r2SCAN+rVV10 gives SSe2Ti (#11) an atomic volume of 21 Å³ per atom. r2SCAN+U+rVV10 gives CrF7Mn (#2) an atomic volume of 11 Å³ per atom. r2SCAN+rVV10 gives AgCu2O4P (#85) an atomic volume of 12 Å³ per atom. r2SCAN gives Zr2Ge3 (Immm) an atomic volume of 19 Å³ per atom. r2SCAN predicts that N8Sc3Ti4 (#12) has an atomic volume of 11 Å³ per atom. r2SCAN gives Nb3N4 (I4/mmm) an atomic volume of 11 Å³ per atom. r2SCAN predicts that Sc6Ir2B (P21/c) (no spin) has an atomic volume of 20 Å³ per atom. r2SCAN predicts that NbMnAuSnSi (P21/m) has an atomic volume of 17 Å³ per atom. r2SCAN gives LiScSn (#216) an atomic volume of 21 Å³ per atom. r2SCAN+rVV10 predicts that Sn5Te4 (#215) has an atomic volume of 34 Å³ per atom. r2SCAN gives MoNi3Ti4 (#51) an atomic volume of 14 Å³ per atom. r2SCAN predicts that MnO4Ti (#109) has an atomic volume of 10 Å³ per atom.